Calculations on a (101)-oriented surface of orthorhombic SnCs2Te4 (No. 62) with r2SCAN+rVV10 yield a VBM depth below vacuum of 4.2 eV. Calculations on CaMg8Zn15S24 (P1) with DFT-r2SCAN yield a formation enthalpy of -1.2 eV per atom. Calculations on a (100)-oriented surface of orthorhombic Al6Co5Mn (No. 65) with RPBE yield a nitrogen adsorption energy calculated with the RPBE functional of -0.41 eV. Calculations on trirutile MgBi2O6 with r2SCAN+rVV10 yield a volume per atom of 13 Å^3/atom. Calculations on the (110) surface of LiCuIrO4 (Imma) (slab: large) with DFT-r2SCAN yield an adsorption energy of H2O calculated with the r²SCAN functional of -0.96 eV, an adsorption energy of NH3 calculated with the r²SCAN functional of -1.44 eV and an adsorption energy of H2O relative to that of NH3 at the r²SCAN level of 0.483 eV. With HSE06 with spin-orbit coupling where it matters, at 300 K, we obtain for Ag2BeSnS4 (I-4) a m*_DOS,h (HSE06) of 1.98 m_0. With DFT-r2SCAN, we obtain for tetragonal Ru2Sc3Li (No. 123) a modulus of elasticity in shear of 36 GPa and a modulus of elasticity of 90 GPa. Calculations on hexagonal Co2SrBaO6 (No. 187) with DFT-r2SCAN yield a formation enthalpy of -2.0 eV per atom.